DFT results

| compound | symmetry | method | result |
|---|---|---|---|
| CuAu-I ordered In0.5Ga0.5As | P-4m2 | r²SCAN | formation energy -0.40 eV/atom |
| Sn2GeO6 | P42/mnm | r²SCAN | bulk modulus B 220 GPa |
| NaSn2As2 | R-3m | r²SCAN | spin polarization of the current (negative for minority spin) 0.00 %; lowest plasma frequency ω_p along any direction 1.93 eV; plasma frequency maximized over polarization directions 2.99 eV; resistivity × mean free path (ρλ) 34.7 10⁻¹⁶ Ω m²; ρλ along the best axis 29.1 10⁻¹⁶ Ω m²; resistivity × electron MFP, worst axis 56.0 10⁻¹⁶ Ω m² |
| cubic ordered In0.25Al0.75Sb | P-43m | HSEsol | static dielectric constant ε_0 12.1 |